At the r2SCAN level, the (110) face of Pt3Sb2 (space group Ibam, No. 72) (11.1 Å film) shows an electron work function of 4.56 eV. According to HSE06, the (010) face of ScInN2 (space group Pmma, No. 51) (8.1 Å film) has a computed VBM–CBM gap of 0.75 eV. According to r2SCAN+SOC, the (10-10) face of RuAl6Si2 (space group P-62m, No. 189) (17.5 Å film) has an electron work function of 3.88 eV. According to r2SCAN, Ag7Cu2 (space group C2/m) has an a-axis length of 9.549 angstrom, a b of 2.896 angstrom and a lattice parameter c of 11.36 angstrom. According to HSE06, BaTa2Se3S3 (space group Cm) (remark: doubtful: the cell and its end members may not have kept one structure) has a ΔE_mix vs. C2/m BaTa2S6 and C2/m BaTa2Se6 of -5.888 meV per atom. According to HISS, a neutral S vacancy (site 6 of 9) in a sheet of W2Mo3S9Se (30-atom cell) (remark: doubtful) has an EA of 4.49 eV. According to MACE-MPA-0 (machine-learned potential), TaNb3Co12 (space group Im-3m, No. 229) has a shear modulus (VRH average) of 111.4 GPa, an aggregate Young's modulus Y (VRH) of 288.8 GPa, a maximum phonon frequency at Γ (simulation cell) of 258.8 cm⁻¹, a ΔE_mix vs. Pm-3m TaCo3 and Pm-3m NbCo3 of -2.673 meV per atom, a ν_H of 0.297 and a longitudinal sound speed in the polycrystalline material of 6.221 km/s. According to LDA, Hf substituting for Zr in Zr2CuAl5 (space group Pbam) (1 in 8) has a near-Fermi-level density of states (DOS, window half-width ≈ 0.4 eV) of 0.274 states/eV per atom. At the r2SCAN level, V2MoMn (space group Fm-3m) shows a bulk modulus B of 243 GPa. At the r2SCAN+D3(BJ)-ATM level, Y3ScC2Se2 (space group P3m1, No. 156) (remark: doubtful: the gap is so narrow that the bands may be crossed or inverted) shows a computed lowest direct band-gap energy E_dir of 0.663 eV. At the HSE06 level, a neutral titanium-on-lithium antisite in Li2BaTiO4 (space group I-42m, No. 121) (32-atom cell) shows a computed maximum gap around the Fermi energy of 4.026 eV, a computed energy separation between the highest filled and lowest empty states of 1.076 eV, a total spin magnetic moment of the cell of 1 Bohr magnetons and a maximum spin magnetic moment on a single atom of 0.689 Bohr magnetons. According to r2SCAN+rVV10, a neutral aluminum-on-cobalt antisite in RuCoNi2Al4 (space group P4/mmm, No. 123) (32-atom cell, from the pure elements) (remark: doubtful: it includes the strain energy of another functional's geometry) has a formation energy E_f of 1.75 eV. According to HSEsol+SOC, the (001) face of Ca3Pd4Bi2 (space group C2/m, No. 12) (8.9 Å film) has an electron work function of 2.59 eV. At the r2SCAN level, Co3NiIn12 (space group Amm2, No. 38) shows a heat of formation of -0.04 eV/atom. According to r2SCAN+rVV10, the (100) face of Sr2MnO3Cl (space group P4/nmm, No. 129) (3.9 Å film) (remark: doubtful: the result may have an error that comes from the set-up or the analysis) has a maximum spin magnetic moment on a single atom of 3.288 Bohr magnetons. According to optPBE-vdW, the (110) surface of TmHg (space group Pm-3m) (5.2 Å film) has a net magnetization of 0.61 μ_B/atom.